First-principles data

## monoclinic Pb3S2I2 (C2/m, No. 12)
r2SCAN results
mean distance from S to its 5 nearest neighbours: 2.920 Å